neutral complex [Ce(C2O4)(OH)(H2O)4] in water, distorted capped trigonal prismatic, doublet, ligand bound by 2 carboxyl O; ligand, in any protonation state: oxalate
functional: B3LYP-D4/C-PCM with no outer waters
remark: a structure keeps a stray imaginary mode
shortest Ce–O(carboxyl) bond length: 2.454 Å
maximum Ce–O(carboxyl) bond distance: 2.466 Å
cerium–hydroxide bond length: 2.229 Å
d_min(Ce–OH2): 2.612 Å
max. cerium–water bond length r(Ce–Ow): 2.660 Å

an adatom of Ni on free-standing monolayer 1T-HfS2
functional: HSE06
charge state with the lowest formation energy at midgap EF: 1 e
stable charge state, max.: 2 e
minimum stable charge state: 0.00 e

interstitial N2 in a-In2O3, EF = E_CBM, with respect to N2(g), site bordering a void, geometry at charge 0: N2 molecule, both N atoms without metal bonds
functional: DD-PBE0
remark: a learned potential made the glass; not checked against measurements; without dispersion; one site in one model
E^f (q = 0): 1.52 eV

low-density non-crystalline InGaZnO4 (mass density 5.53 g/cm³), O atom (bonded to 1 In and 2 Zn; 3.51 Å from the defect) at interstitial H (charge -1; as a hydroxyl; nearest metals Zn at 2.3 Å, In at 2.5 Å, In at 2.6 Å, In at 3.0 Å and Ga at 3.5 Å)
functional: r2SCAN
remark: such values missed their lab check; a learned potential made the glass; metals trap two of the electrons, and in HSE06 such forms are almost never as stable as charge +1; includes a lasting rearrangement of the glass
¹⁷O C_Q: 3.88 MHz
EFG asymmetry parameter η: 0.45

an isolated pair of neutral I and Cs atoms, lowest electronic state found, head-on collision, by centre-of-mass energy
functional: scalar-relativistic ωB97M-V
remark: not checked against measurements
distance of closest approach r0 at E = 1 eV: 2.374 Å
distance of closest approach r0 at E = 3 eV: 2.268 Å
distance of closest approach r0 at E = 10 eV: 2.041 Å
distance of closest approach r0 at E = 30 eV: 1.733 Å
distance of closest approach r0 at E = 100 eV: 1.355 Å
distance of closest approach r0 at E = 300 eV: 1.040 Å

an extra La atom in hydrogenated amorphous carbon (a-C:H) with 36% H, charge 0, mean over cells
functional: r2SCAN
remark: the glass is a bond-switching model
Bader charge of La at the start of migration: 1.71 e
net spin moment at the start of migration: 1 Bohr magnetons
d_min(La–X), X = any atom, migration initial state: 2.31 Å
host strain energy at the start of the migration path: 1.97 eV

Zn on Sn's site in free-standing monolayer 1T-SnS2
functional: HSE06
remark: such values missed their lab check
transition level ε(0/2-) measured from the VBM: 1.94 eV
transition level ε(0/2-) measured down from the CBM: 0.58 eV
vacuum-aligned ε(0/-2): -5.50 eV

a-SiO2 with a surface OH coverage of 4.1 per nm², reaction O-H* + HfCl4 → O-HfCl3* + HCl at a full inhibitor layer of CF3COOH (bound by CF3COOH + OH* → C2O2F3* + H2O; 3.4 per nm²), 1.45 nm² slab cell, gas phase at 10 Pa
functional: transition-state theory on HSE06-D3(BJ)//r²SCAN+rVV10
remark: not checked against measurements; one patch of a glass that a learned potential made; the slab has a lower form; with estimated vibrations
Arrhenius activation energy referenced to the adsorbed state at 250 °C: 1.47 eV
log10 of the first-order rate constant for reaction of the adsorbed species, in s⁻¹, at 250 °C: -1.0
lg(k_rev/s⁻¹), T = 250 °C: 12.5
log10 of the reactive uptake coefficient at 250 °C: -12.9

cubic gallium antimonide, interstitial O atom (O_i), at the energy minimum of the migration path
functional: r2SCAN
remark: not checked against measurements
lowest principal value of the force dipole tensor at defect charge q = 0 (positive when it dilates the crystal): 2.2 eV
intermediate eigenvalue of the elastic dipole tensor in charge state 0 (positive for lattice expansion): 2.4 eV
elastic dipole tensor, max. principal value (q = 0, > 0 for expansion): 9.9 eV

non-crystalline HfO2 with 6.7 F atoms per square nanometre, reaction Hf* + F* + SiBr4(g) → HfBr* + SiFBr3(g) at a top Hf atom (originally bonded to 5 F and 1 O), 1.19 nm² supercell
functional: RPBE//r²SCAN+rVV10
remark: not checked against measurements; one patch of a glass that a learned potential made; the surface is metastable, as it has a lower form
energy of reaction for ligand uptake: -0.09 eV

SiH3O⁻ + GeCl3 fragmentation channel in DEA to gaseous GeCl3(OSiH3)
functional: B2GP-PLYP-D3(BJ)//ωB97X-D3(BJ)
remark: not checked against measurements
0 K thermochemical limit for the reaction: 1.24 eV

decomposition of adsorbed Rh(PF3)2 to adsorbed Rh(PF3) and adsorbed PF3 on the Rh(211) surface
functional: r²SCAN+rVV10//rev-vdW-DF2
remark: the same calculation in rev-vdW-DF2 missed its lab check; the saddle is mainly another motion than the bond's breaking; the slab's lower magnetic state isn't used
forward activation barrier from the adsorbed reactant: 0.08 eV